{"compound": "methylated amorphous SiO2 (a model of SiOCH), with 2.8 Si-CH3 and 1.4 OH per nm²", "system": "reaction [C5H8O2]H* + RuO4 → [C5H8O2]ORuO2(OH)* at a full inhibitor layer of pivalic acid (bound by tBuCOOH + OH* → C5H9O2* + H2O; 0.7 per nm²), 1.45 nm² cell, gas at 10 Pa", "method": "transition-state theory on rev-vdW-DF2//r2SCAN+rVV10", "remark": "not checked against measurements; one patch of a glass that a learned potential made; the slab may have a lower form; with estimated vibrations", "base-10 logarithm of the per-site net rate in s⁻¹ at 150 °C, assuming no competing reactions": -8.9, "base-10 logarithm of the per-site net rate in s⁻¹ at 250 °C, assuming no competing reactions": -7.1, "base-10 logarithm of the per-site net rate in s⁻¹ at 350 °C, assuming no competing reactions": -6.2}